| compound | case | functional | remark | segregation energy from the film's middle (negative if favorable) [eV per La] |
|---|---|---|---|---|
| substrate-free HfO<sub>2</sub> film with a thickness of 6 cation layers, cut parallel to the (100) plane of the polar Pca21 crystal | c-axis polarization, clean 1×2 cell, 1 substitutional La on Hf and 1 substitutional F on O per 51 Å² cell, dopants in the second layer of cations | LDA on r2SCAN+rVV10 geometries | the same calculation in r2SCAN+rVV10 missed its lab check | -0.364 |
| substrate-free Hf<sub>0.5</sub>Zr<sub>0.5</sub>O<sub>2</sub> film 6 cation layers thick, cut parallel to the (101) plane of the tetragonal P42/nmc crystal | indexed on a 3.6 × 3.6 × 5.2 Å cell, Hf and Zr in alternate planes, with 2 H2O taken up on each face, doped with 1 La for Hf and 1 interstitial H per 45 Å² cell, dopants in the outermost cation layer at the face with the higher vacuum level before doping | one-shot HSE06 on r2SCAN+rVV10 orbitals and geometries | the same calculation in r2SCAN+rVV10 missed its lab check | -1.469 |